transition-state theory on r2SCAN+rVV10 run on a-SiO2 (4.1 OH/nm²), reaction O-[C3H9Si]* + Mn(iPr-amd)2 → O-Mn(iPr-amd)* + [C3H9Si]iPr-amd (Mn(iPr-amd)2 = bis(N,N'-diisopropylacetamidinato)manganese) at a full inhibitor layer of (dimethylamino)trimethylsilane (bound by SiMe3(NMe2) + H* → SiC3H9* + C2H7N; 2.8 per nm²), less one molecule per cell,, surface cell area 1.45 nm², p = 10 Pa (remark: not checked against measurements; a higher saddle may lie on the way; an unconfirmed saddle; crowded by its periodic images; one patch of a glass that a learned potential made; the slab has a lower form; with estimated vibrations) finished: log10 of the prefactor of the reaction from the adsorbed state in s⁻¹ at 250 °C = 10.3, lg(k/s⁻¹) for the reaction starting from the adsorbed state, 250 °C = -18.1
transition-state theory on r2SCAN+rVV10 run on bare Ru(0001) slab, reaction [C2H5S]* + Hf(NMe2)4 → NMe2* + [C2H5S]Hf(NMe2)3 (Hf(NMe2)4 = tetrakis(dimethylamido)hafnium) at a full inhibitor layer of diethyl disulfide (bound by Et2S2 → 2 C2H5S*; 2.5 per nm²), surface cell area 1.57 nm², p = 10 Pa (remark: not checked against measurements; from a constrained structure, not a true saddle; with estimated vibrations) finished: log10 of the prefactor of the reaction from the adsorbed state in s⁻¹ at 250 °C = 8.6, lg(k/s⁻¹) for the reaction starting from the adsorbed state, 250 °C = -7.0
transition-state theory on r2SCAN+rVV10 run on bare W(110) slab, reaction Ru(tmm)(CO)3 → Ru(tmm)(CO)3* (between the inhibitors; Ru(tmm)(CO)3 = tricarbonyl(trimethylenemethane)ruthenium) at a full inhibitor layer of butanal (bound by butanal → C4H7O* + ½ H2; 4.0 per nm²), less one molecule per cell,, surface cell area 1.48 nm², p = 10 Pa (remark: not checked against measurements; from a constrained structure, not a true saddle; the inhibitors move aside, over an unknown barrier; the top may be a constrained point on the way into the layer; the top may be too high; with estimated vibrations) finished: log10 of the prefactor of the reaction from the adsorbed state in s⁻¹ at 250 °C = 13.5, lg(k/s⁻¹) for the reaction starting from the adsorbed state, 250 °C = 4.0
transition-state theory on r2SCAN+rVV10 run on bare Rh(111) slab, reaction MoO2Cl2 → MoOCl2* + O* at a full inhibitor layer of aniline (bound by aniline → C6H6N* + ½ H2; 3.0 per nm²), surface cell area 0.99 nm², p = 10 Pa (remark: not checked against measurements; an unconfirmed saddle; r2SCAN+rVV10's magnetism here may be an artefact; with estimated vibrations) finished: log10 of the prefactor of the reaction from the adsorbed state in s⁻¹ at 400 °C = 13.2, lg(k/s⁻¹) for the reaction starting from the adsorbed state, 400 °C = 2.1
transition-state theory on r2SCAN+rVV10 run on native-oxide model for ruthenium consisting of a disordered RuO2 layer on Ru(0001) with 3.8 OH per square nanometre, reaction O-H* + Ru(EtCp)2 → O-Ru(EtCp)* + EtCpH (Ru(EtCp)2 = bis(ethylcyclopentadienyl)ruthenium), surface cell area 1.57 nm², p = 10 Pa (remark: this method missed its lab check on sticking probabilities; a lower path may exist; an upper limit; one patch of a glass that a learned potential made; with estimated vibrations) finished: log10 of the prefactor of the reaction from the adsorbed state in s⁻¹ at 250 °C = 11.8, lg(k/s⁻¹) for the reaction starting from the adsorbed state, 250 °C = -2.3
transition-state theory on r2SCAN+rVV10 run on a-HfO2 (6.7 OH/nm²), reaction GaCl3 → GaCl2* + Cl* at a full inhibitor layer of aniline (bound by aniline + OH* → C6H6N* + H2O; 4.2 per nm²), surface cell area 1.19 nm², p = 10 Pa (remark: not checked against measurements; from a constrained structure, not a true saddle; one patch of a glass that a learned potential made; the constraint may raise the top; with estimated vibrations) finished: log10 of the prefactor of the reaction from the adsorbed state in s⁻¹ at 250 °C = 13.1, lg(k/s⁻¹) for the reaction starting from the adsorbed state, 250 °C = 2.7
transition-state theory on r2SCAN+rVV10 run on β-Si3N4(0001) with 6.0 OH and 6.0 NH per nm², carrying the product of Mo(cht)(CO)3 → Mo(cht)(CO)2* + CO, reaction Mo(cht)(CO)2* + H2 → Mo(cht)(CO)(H2)* + CO, surface cell area 1.50 nm², p = 10 Pa (remark: not checked against measurements; a lower path may exist; the precursor's own reaction is doubtful; the slab has a lower form) finished: log10 of the prefactor of the reaction from the adsorbed state in s⁻¹ at 250 °C = 10.5, lg(k/s⁻¹) for the reaction starting from the adsorbed state, 250 °C = -4.7
transition-state theory on r2SCAN+rVV10 run on bare Mo(110) slab, reaction [C5HF6O2]* + Mo(CO)6 → [C5HF6O2]Mo(CO)5* + CO at a full inhibitor layer of hexafluoroacetylacetone (enol) (bound by Hhfac → C5HO2F6* + ½ H2; 2.6 per nm²), surface cell area 1.54 nm², p = 10 Pa (remark: not checked against measurements; a higher saddle may lie on the way; an unconfirmed saddle; with estimated vibrations) finished: log10 of the prefactor of the reaction from the adsorbed state in s⁻¹ at 250 °C = 9.0
transition-state theory on r2SCAN+rVV10 run on bare Co(0001) slab, reaction Ru(EtCp)2 → Ru(EtCp)* + EtCp* (Ru(EtCp)2 = bis(ethylcyclopentadienyl)ruthenium) at a full inhibitor layer of butylphosphonic acid (bound by BuPO3H2 → PC4H10O3* + ½ H2; 5.4 per nm²), less one molecule per cell,, surface cell area 1.47 nm², p = 10 Pa (remark: not checked against measurements; a surface atom is drawn up, over an unknown barrier; from a constrained structure, not a true saddle; with estimated vibrations) finished: log10 of the prefactor of the reaction from the adsorbed state in s⁻¹ at 250 °C = 13.1, lg(k/s⁻¹) for the reaction starting from the adsorbed state, 250 °C = -39.7
transition-state theory on r2SCAN+rVV10 run on amorphous Ta2O5 with 4.7 OH per nm² on which Mo(cht)(CO)3 has adsorbed as Mo(cht)(CO)2* with release of CO, reaction Mo(cht)(CO)2* + H2 → MoH(CO)2(cht·H)* (with further changes of bonds), surface cell area 1.27 nm², p = 10 Pa (remark: not checked against measurements; a higher saddle may lie on the way; one patch of a glass that a learned potential made; other bonds change too; the slab has a lower form) finished: log10 of the prefactor of the reaction from the adsorbed state in s⁻¹ at 250 °C = 11.4, lg(k/s⁻¹) for the reaction starting from the adsorbed state, 250 °C = -3.9
transition-state theory on r2SCAN+rVV10 run on bare Cu(111), reaction Ru(tmm)(CO)3 → Ru(tmm)(CO)2* + CO* (Ru(tmm)(CO)3 = tricarbonyl(trimethylenemethane)ruthenium) at a full inhibitor layer of 1,2,4-triazole (bound by triazole → C2H2N3* + ½ H2; 5.4 per nm²), less one molecule per cell,, 1.48 nm² cell, gas at 10 Pa (remark: not checked against measurements; a spectator ligand has slipped on or left its metal; from a constrained structure, not a true saddle; the inhibitors move aside, over an unknown barrier; with estimated vibrations) finished: log10 of the prefactor of the reaction from the adsorbed state in s⁻¹ at 250 °C = 12.6, lg(k/s⁻¹) for the reaction starting from the adsorbed state, 250 °C = -2.4
transition-state theory on r2SCAN+rVV10 run on bare TiN(100) surface, reaction CCTBA → Co2(CO)6* + C6H10* (CCTBA = dicobalt hexacarbonyl tert-butylacetylene) at a full inhibitor layer of aniline (bound by aniline → C6H6N* + ½ H2; 4.5 per nm²), surface cell area 1.78 nm², p = 10 Pa (remark: not checked against measurements; a surface atom is drawn up, over an unknown barrier; from a constrained structure, not a true saddle; its electronic state is in doubt; the inhibitors move aside, over an unknown barrier; with estimated vibrations) finished: log10 of the prefactor of the reaction from the adsorbed state in s⁻¹ at 250 °C = 12.9, lg(k/s⁻¹) for the reaction starting from the adsorbed state, 250 °C = -40.9